Crystal  Space group  Theory  Distance between the nearest carbon and hydrogen atoms [angstrom]  Distance between the nearest carbon and oxygen atoms [angstrom]  Closest C–C contact distance [angstrom]  Distance between the nearest carbon and sulfur atoms [angstrom]
C12H10O2S2  P21/c  r²SCAN+rVV10  1.08  1.23  1.38  1.70